r²SCAN+rVV10 run on orthorhombic MgTlBi (Pnma, orthorhombic) finished: calculated band-gap energy = 0.24 eV
r2SCAN meta-GGA run on tetragonal Ni2PtAu (P4/nmm, tetragonal) finished: ρλ product along the least favorable axis = 13.0 ×10⁻¹⁶ Ω m², spin polarization of the current = 60 %
r²SCAN+rVV10 shifted to the HSE06 gap run on monoclinic GdTbCl6 (C2, monoclinic) (remark: 4f levels left out) finished: absorption threshold for vertical transitions at α = 1 μm⁻¹ = 6.05 eV, calculated E_onset − E_g = 0.32 eV, absorption threshold for vertical transitions at α = 10 μm⁻¹ = 7.02 eV, α_dir(589 nm) = 0.00 per μm, η_max of an ideal 0.5 μm thick solar cell (direct transitions only) = 0.0 %
r2SCAN meta-GGA run on rhombohedral YRh4CuSn2 (R-3m, rhombohedral) finished: formation energy = -0.57 eV/atom
r²SCAN+rVV10 run on monoclinic Tl2ScPaSe4 (P2/m, monoclinic) finished: net magnetization = 0.24 μ_B/atom
r2SCAN meta-GGA run on monoclinic Y2IrSn (P2_1/m, monoclinic) finished: modulus of rigidity = 35.1 GPa, Young's modulus = 91.6 GPa, Poisson ratio (ν) = 0.31, density ρ = 8.12 g/cm^3, bulk modulus B = 77.5 GPa, universal anisotropy factor A_U = 0.83
r2SCAN meta-GGA run on tetragonal Ca2ScGaO (P4/mmm, tetragonal) finished: solar-weighted absorptance of an optically thick sample = 52 %, visible light transmittance of a 10 nm film = 29 %, spectral width of the hyperbolic regime = 0.00 eV, mean imaginary dielectric constant ε₂ due to interband transitions at wavelengths of 800 to 2500 nm = 19
r2SCAN meta-GGA run on monoclinic Sc4MgO (C2/c, monoclinic) finished: slope of ln(magnetic moment) vs. ln(volume) = -0.25, bulk modulus B = 66.3 GPa
r2SCAN meta-GGA run on orthorhombic Ba3Pd4Ge4 (Immm, orthorhombic) finished: DOS at E_F = 0.51 per eV per atom
r2SCAN meta-GGA run on orthorhombic MgZr5Co6 (Immm, orthorhombic) finished: net magnetization = 0.37 μ_B/atom
r2SCAN meta-GGA run on tetragonal NbVNi14 (P4/mmm, tetragonal) finished: ρλ product along the least favorable axis = 24.8 ×10⁻¹⁶ Ω m², spin polarization of the current = 17 %
r2SCAN meta-GGA run on La4In3Sn (I4/mmm) finished: σ_abs/V for a small spherical nanoparticle in water at λ = 400–700 nm = 19 μm²/μm³, σ_abs/V for a small spherical nanoparticle in water at λ = 700–1350 nm = 4.3 μm²/μm³
r2SCAN meta-GGA run on orthorhombic La3Ag2Zn2Si4 (Immm, orthorhombic) finished: CIELAB lightness L* = 77, a* (CIELAB colour) = -1, CIELAB b* (+ yellow, − blue) = 1, C* = 1
r2SCAN meta-GGA run on orthorhombic BaNiAl4 (Cmcm, orthorhombic) finished: modulus of rigidity = 48.3 GPa, Young's modulus = 114 GPa, Poisson ratio (ν) = 0.18, density ρ = 4.17 g/cm^3, bulk modulus B = 58.0 GPa, universal anisotropy factor A_U = 0.29
r²SCAN+U run on CaNi2(P2O7)2 (P1) finished: electron effective mass m_n* (density of states) = 16 m_e, effective density of states in the conduction band at 300 K = 1.6e+21 cm⁻³, energy of the next same-spin conduction band above the lowest conduction band = 0.15 eV, m_h* = 12 m_e, m_dh* = 7.7 m_e, valence band effective density of states N_v at 300 K = 5.4e+20 cm⁻³
r²SCAN shifted to the HSE06 gap run on monoclinic KCuPdS5 (P2_1/m, monoclinic) finished: refractive index in the long-wavelength limit = 2.74, electronic contribution to the dielectric constant = 7.48, 589 nm refractive index = 3.97, long-wavelength birefringence = 0.144, 589 nm birefringence = 1.233, absorption threshold for vertical transitions at α = 1 μm⁻¹ = 2.07 eV
r2SCAN meta-GGA run on cubic Yb2C3 (I-43d, cubic) finished: spectral reflectance R(λ) at 450 nm = 47 %, spectral reflectance R(λ) at 550 nm = 49 %, spectral reflectance R(λ) at 633 nm = 54 %, spectral reflectance R(λ) at 650 nm = 53 %
r2SCAN meta-GGA run on tetragonal Ca2Pd4AgGa3 (P-4m2, tetragonal) finished: bare intraband plasma frequency ħω_p = 4.59 eV, smallest eigenvalue of the unscreened plasma frequency tensor = 4.47 eV, lowest plasmon energy = 10.73 eV, −ε′/ε″ (633 nm) = 0.87, solar-weighted absorptance of an optically thick sample = 31 %, visible light transmittance of a 10 nm film = 36 %
r2SCAN meta-GGA run on orthorhombic CuIn2S4 (Imma, orthorhombic) finished: net magnetization = 0.00 μ_B/atom
r²SCAN+rVV10 run on orthorhombic Ba2ZnSb2 (Ibam, orthorhombic) finished: principal EFG component V_zz at the Ba site = 3.39 ×10²¹ V/m², Ba quadrupolar asymmetry parameter η_Q = 0.95, magnitude of C_Q(Ba) = 19.3 MHz, highest-frequency Ba NQR line = 11.0 MHz, principal EFG component V_zz at the Zn site = 0.55 ×10²¹ V/m², Zn quadrupolar asymmetry parameter η_Q = 0.23
r²SCAN+rVV10 run on BaSnSiS4 (P21/m) (remark: elastically unstable) finished: elastic constant C44 = 15.1 GPa, elastic constant C55 = 13.6 GPa, elastic constant C66 = 2.9 GPa, elastic constant C15 = -12.2 GPa, elastic constant C25 = -0.3 GPa, elastic constant C35 = 14.2 GPa
r2SCAN meta-GGA run on hexagonal AuVSe2 (P6_3/mmc, hexagonal) finished: per-atom electron population of the occupied Au(5d) states = 9.6, normalized first moment of the occupied Au 5d projected density of states about the VBM = -3.59 eV, per-atom electron population of the occupied V(3d) states = 3.8, normalized first moment of the occupied V 3d projected density of states about the VBM = -1.91 eV, per-atom electron population of the occupied Se(4p) states = 4.5, normalized first moment of the occupied Se 4p projected density of states about the VBM = -3.76 eV
r2SCAN meta-GGA run on orthorhombic Nb2RuB2 (Immm, orthorhombic) finished: per-atom electron population of the occupied Nb(4d) states = 4.1, band center ε_4d − E_F of occupied Nb states = -2.84 eV, per-atom electron population of the occupied Ru(4d) states = 7.1, band center ε_4d − E_F of occupied Ru states = -3.38 eV, per-atom electron population of the occupied B(2p) states = 2.5, band center ε_2p − E_F of occupied B states = -4.09 eV
r2SCAN meta-GGA run on Hf4SnC2Sb (P-6m2) finished: atomic volume = 17.3 Å3/atom